Compound, Symmetry, Case, Functional, Mean distance to the nearest neighbour [Å], Mean distance from the Se site to its first shell of neighbours [Å]
Hg1 Se2 Zn1, P2_1/m, in the unit cell of ZnHgS2, rev-vdW-DF2, 2.445, 2.550